DFT results

transition-state theory on HSE06-D3(BJ)//r2SCAN+rVV10 run on amorphous SiO2 film surface with an areal OH density of 4.1/nm², reaction O-[C4H12NSi]* + MoOCl4 → O-MoCl4(O[C4H12NSi])* at a full inhibitor layer of bis(dimethylamino)dimethylsilane (bound by SiMe2(NMe2)2 + H* → SiC4H12N* + C2H7N; 2.1 per nm²), less one molecule per cell,, 1.45 nm² cell, gas at 10 Pa (remark: not checked against measurements; its electronic state is in doubt; one patch of a glass that a learned potential made; the adsorbed precursor is ionized, so this holds only at about one per cell; the product can fall back, so it assumes a further step that takes 1 s; the reference layer relaxed to a lower form; the slab has a lower form; with estimated vibrations) finished: log10 of the net rate per site in s⁻¹, ignoring competing reactions (250 °C) = -17.9, log10 of the net rate per site in s⁻¹, ignoring competing reactions (400 °C) = -15.0, log10 of the net rate per site in s⁻¹, ignoring competing reactions (550 °C) = -14.6